DFT-PBEsol run on Cl at the Σ13 (510)[001] symmetric tilt grain boundary in fcc Cu, 1.02 solute atoms per nm² (remark: the same calculation in r2SCAN missed its lab check) finished: E_seg at the most stable site (reference: most stable site in bulk Cu, negative = bound) = -1.22 eV